Simulation summary

Calculations on SiH4 adsorbate on the Si-terminated (111) surface of CoSi2 precovered with 2.7 C₅H₅ per nm² (supercell area of 1.49 nm²) with rev-vdW-DF2 (remark: the search may have missed a lower arrangement of the layer) yield a net adsorbate charge (Bader partitioning of the electron density) of 0.00 e, an adsorption-induced work function change of -0.01 eV and a harmonic ν_max of the adsorbate of 2180 cm^-1.
Calculations on adsorbed H2 on Ru(10-15) bearing 1.2 preadsorbed 4-isopropyltoluene (p-cymene) molecules per nm² (1.69 nm² cell, cymene: p-cymene) with rev-vdW-DF2 (remark: an adsorbed state may be short-lived; it may split as it lands) yield a net adsorbate charge (Bader partitioning of the electron density) of -0.12 e, an adsorption-induced work function change of -0.21 eV and a harmonic ν_max of the adsorbate of 2118 cm^-1.
With rev-vdW-DF2, we obtain for Ir(cyclo[CCH2CH2CHCHCH2CH2CH])(EtCp)* on Ir(100) (remark: an adsorbate's ring lies on the surface, and has nearly left its metal) a net adsorbate charge (Bader partitioning of the electron density) of -0.38 e, an adsorption-induced work function shift Δφ for a surface area of 1.86 nm² per adsorbate of -1.30 eV and a harmonic ν_max of the adsorbate of 3020 cm^-1.
Calculations on NbI5/NbSi2(10-12) (Si termination, CH3 precoverage 6.5 nm⁻²) (supercell area of 1.53 nm²) with rev-vdW-DF2 (remark: the surface itself rearranges; includes a transfer of charge that depends on the cell, and is probably overstated; may include a further rebuilding of the surface) yield a net adsorbate charge (Bader partitioning of the electron density) of -0.48 e, an adsorption-induced work function change of 1.21 eV and a harmonic ν_max of the adsorbate of 248 cm^-1.
Calculations on HBr on fluorinated α-Al2O3(0001), terminal F density 5.1 nm⁻², bridging F density 5.1 nm⁻² (molecularly adsorbed at 0.73 per nm²) with r2SCAN+rVV10 yield a Bader net charge on the adsorbed molecule or its fragments of 0.02 e and an adsorption-induced vacuum level shift of -0.57 eV.
Calculations on adsorbed cyclo-CCH2CHCHCCHCHCH on the (100) surface of rhodium with rev-vdW-DF2 yield a net adsorbate charge (Bader partitioning of the electron density) of -0.47 e, an adsorption-induced work function shift Δφ for a surface area of 1.16 nm² per adsorbate of -0.98 eV and a harmonic ν_max of the adsorbate of 3041 cm^-1.
Calculations on RuCl2(CO)3 adsorbed on Al-terminated RuAl(100) precovered with 22.3 Ru per nm² (supercell area of 1.07 nm²) with rev-vdW-DF2 (remark: the layer rearranges into a lower form than its reference; an adsorbed state may be short-lived; it may split as it lands; the layer has a lower arrangement that the search missed; the layer is metastable) yield a net adsorbate charge (Bader partitioning of the electron density) of -1.34 e, an adsorption-induced work function change of 0.50 eV and a harmonic ν_max of the adsorbate of 2006 cm^-1.
With r2SCAN+rVV10, we obtain for ClF3/hydroxylated bixbyite Y2O3(111), bridging OH density 3.1 nm⁻² (molecularly adsorbed at 0.52 per nm²) (remark: at best metastable, as a reacted form is lower in r2SCAN+rVV10) a Bader net charge on the adsorbed molecule or its fragments of -0.61 e and an adsorption-induced vacuum level shift of 0.86 eV.
Calculations on H2(ads) on (Al,Sc)-terminated Al3Sc(111) with N(CH3)2(ads) already present at 4.3 nm⁻² (supercell area of 1.16 nm²) with rev-vdW-DF2 yield a net adsorbate charge (Bader partitioning of the electron density) of -0.14 e, an adsorption-induced work function change of -0.03 eV and a harmonic ν_max of the adsorbate of 3485 cm^-1.
With rev-vdW-DF2, we obtain for CHOH adsorbed on the (321) face of molybdenum already covered with 2.4 cyclopentadienyl ligands per square nanometer (supercell area of 1.67 nm²) (remark: the layer has a lower arrangement that the search missed) a net adsorbate charge (Bader partitioning of the electron density) of -0.82 e, an adsorption-induced work function change of 0.05 eV and a harmonic ν_max of the adsorbate of 3169 cm^-1.
With rev-vdW-DF2, we obtain for Ta(CH3O)4(NH2) adsorbed on the N-terminated (10-11) surface of ε-TaN (remark: a bond is so stretched that an adsorbate may be little more than its pieces; some starts fell apart, so it may be short-lived) a net adsorbate charge (Bader partitioning of the electron density) of -0.72 e, an adsorption-induced work function shift Δφ for a surface area of 1.96 nm² per adsorbate of -0.71 eV and a harmonic ν_max of the adsorbate of 3433 cm^-1.
With rev-vdW-DF2, we obtain for tmm adsorbed on Hf/N-terminated HfN(100) (tmm: trimethylenemethane) a net adsorbate charge (Bader partitioning of the electron density) of -1.20 e, an adsorption-induced work function shift Δφ for a surface area of 1.03 nm² per adsorbate of 0.46 eV and a harmonic ν_max of the adsorbate of 3048 cm^-1.
Calculations on the CH4/TiC(100) adsorption system with a bare substrate (molecularly adsorbed at 0.82 per nm²) with r2SCAN+rVV10 yield a Bader net charge on the adsorbed molecule or its fragments of -0.03 e and a work function change upon adsorption of -0.10 eV.
With rev-vdW-DF2, we obtain for Si2H6 on MnP-type RhSi(011) (axes b < a < c), Si termination, precovered with 10.1 F per nm² (supercell area of 1.58 nm²) (remark: the surface itself rearranges; an adsorbed state may be short-lived; the layer has a lower arrangement that the search missed; may include a further rebuilding of the surface) a net adsorbate charge (Bader partitioning of the electron density) of 0.47 e, an adsorption-induced work function change of -0.48 eV and a harmonic ν_max of the adsorbate of 2199 cm^-1.
With rev-vdW-DF2, we obtain for Ta(CH3C(CH2)(CH3)N) adsorbed on Si-terminated TaSi2(10-12) precovered with 15.7 Si per nm² (supercell area of 1.53 nm²) (remark: the surface itself rearranges; the layer has a lower arrangement that the search missed; the layer is metastable) a net adsorbate charge (Bader partitioning of the electron density) of 0.06 e, an adsorption-induced work function change of -0.35 eV and a harmonic ν_max of the adsorbate of 3021 cm^-1.
Calculations on SiH(NMe2)3 adsorbed on hydroxylated β-Ga2O3(010), with 5.8 terminal OH and 5.8 bridging OH per nm² (molecularly adsorbed at 0.73 per nm²) with r2SCAN+rVV10 yield a Bader net charge on the adsorbed molecule or its fragments of 0.07 e and an adsorption-induced vacuum level shift of -0.42 eV.
Calculations on CH2N on η2-CuAl(001), Al/Cu termination, axes chosen so that b < c < a with rev-vdW-DF2 yield a net adsorbate charge (Bader partitioning of the electron density) of -0.93 e, an adsorption-induced work function shift Δφ for a surface area of 1.23 nm² per adsorbate of -0.37 eV and a harmonic ν_max of the adsorbate of 3007 cm^-1.
With r2SCAN+rVV10, we obtain for adsorbed ZrCl4 on Ge(111):H with every surface Ge site bearing one H (molecularly adsorbed at 0.80 per nm²) a Bader net charge on the adsorbed molecule or its fragments of -0.06 e and an adsorption-induced vacuum level shift of 0.45 eV.
Calculations on SiH2Cl2 adsorbed on TiN(111) terminated by a complete F layer on the sites of the next N layer (molecularly adsorbed at 1.08 per nm²) with r2SCAN+rVV10 (remark: an idealized termination) yield a Bader net charge on the adsorbed molecule or its fragments of 0.02 e and a work function change upon adsorption of -0.14 eV.
Calculations on PH3 adsorbed on low-cristobalite SiO2(101) with a surface Si–H density of 4.9 nm⁻² (molecularly adsorbed at 0.61 per nm²) with r2SCAN+rVV10 yield a Bader net charge on the adsorbed molecule or its fragments of 0.01 e and an adsorption-induced vacuum level shift of 0.05 eV.
Calculations on SiHMe3 adsorbed on bare Cu2O(111) (coverage 0.81 per nm², intact) with r2SCAN+rVV10 (remark: at best metastable, as a reacted form is lower in r2SCAN+rVV10) yield a Bader net charge on the adsorbed molecule or its fragments of 0.09 e and an adsorption-induced vacuum level shift of -0.69 eV.
Calculations on SiF2N(CH3)2* on Si-terminated Mo5Si3(110) with rev-vdW-DF2 yield a net adsorbate charge (Bader partitioning of the electron density) of -0.26 e, an adsorption-induced work function shift Δφ for a surface area of 1.01 nm² per adsorbate of -0.21 eV and a harmonic ν_max of the adsorbate of 3035 cm^-1.
Calculations on SiH2I2 on the Si-terminated tetragonal WSi2(112) surface at an initial F coverage of 14.5 atoms/nm² (supercell area of 1.24 nm²) with rev-vdW-DF2 (remark: the surface itself rearranges; the layer rearranges into a lower form than its reference; may include a further rebuilding of the surface) yield a net adsorbate charge (Bader partitioning of the electron density) of 0.10 e, an adsorption-induced work function change of -0.17 eV and a harmonic ν_max of the adsorbate of 2204 cm^-1.
Calculations on atomic H on CsCl-type RuSi (110), Ru/Si termination, O precoverage 12.3 nm⁻² (supercell area of 0.97 nm²) with rev-vdW-DF2 (remark: the surface itself rearranges; an adsorbed state may be short-lived; the layer has a lower arrangement that the search missed; the search may have missed a lower arrangement of the layer; may include a further rebuilding of the surface) yield a net adsorbate charge (Bader partitioning of the electron density) of -0.16 e, an adsorption-induced work function change of -0.11 eV and a harmonic ν_max of the adsorbate of 1449 cm^-1.
With rev-vdW-DF2, we obtain for TiCpCl3 adsorbed on Si-terminated C54-TiSi2(111) precovered with 8.8 Si per nm² (1.36 nm² cell) a net adsorbate charge (Bader partitioning of the electron density) of -0.08 e, an adsorption-induced work function change of -0.28 eV and a harmonic ν_max of the adsorbate of 3162 cm^-1.
With rev-vdW-DF2, we obtain for HCN adsorbed on Si-terminated Mo3Si(110) precovered with 11.8 N per nm² (supercell area of 1.35 nm²) (remark: the surface itself rearranges; the layer rearranges into a higher form than its reference, and a lower one may exist; the layer has a lower arrangement that the search missed; may include a further rebuilding of the surface) a net adsorbate charge (Bader partitioning of the electron density) of -1.74 e, an adsorption-induced work function change of -0.09 eV and a harmonic ν_max of the adsorbate of 3028 cm^-1.
Calculations on the GeH4/GaN(10-10) adsorption system with a bare substrate (molecularly adsorbed at 1.01 per nm²) with r2SCAN+rVV10 (remark: at best metastable, as a reacted form is lower in r2SCAN+rVV10) yield a Bader net charge on the adsorbed molecule or its fragments of 0.05 e and an adsorption-induced vacuum level shift of -0.47 eV.
Calculations on Al(CH3)2Cl adsorbed on Al-terminated γ-TiAl(110) precovered with 7.3 Br per nm² (1.37 nm² cell) with rev-vdW-DF2 (remark: the surface itself rearranges; the layer has a lower arrangement that the search missed; may include a further rebuilding of the surface) yield a net adsorbate charge (Bader partitioning of the electron density) of -0.03 e, an adsorption-induced work function change of -0.37 eV and a harmonic ν_max of the adsorbate of 3020 cm^-1.
Calculations on OH adsorbed on Si(111), with one OH on each top Si atom (coverage 0.87 per nm², intact) with r2SCAN+rVV10 (remark: an idealized termination; a bond of the surface opens; some Bader basins are ill defined) yield a Bader net charge on the adsorbed molecule or its fragments of -0.83 e.
Calculations on SiHMe3 adsorbed on Si0.5Ge0.5(100), with OH on each dimer's Si and H on its Ge, on alternate sides of the row (molecularly adsorbed at 0.82 per nm²) with r2SCAN+rVV10 (remark: one random arrangement of the alloy; at best metastable, as a reacted form is lower in r2SCAN+rVV10) yield a Bader net charge on the adsorbed molecule or its fragments of 0.01 e and an adsorption-induced vacuum level shift of -0.03 eV.
With r2SCAN+rVV10, we obtain for N2H4 adsorbate on a fluorinated anatase TiO2(101) slab with 5.2 nm⁻² terminal F and 5.2 nm⁻² bridging F (molecularly adsorbed at 0.86 per nm²) a Bader net charge on the adsorbed molecule or its fragments of 0.29 e and an adsorption-induced vacuum level shift of -0.71 eV.
Calculations on the N2 adsorption complex on clean Cu(100) (molecularly adsorbed at 0.99 per nm²) with r2SCAN+rVV10 yield a Bader net charge on the adsorbed molecule or its fragments of -0.13 e and a work function change upon adsorption of -0.15 eV.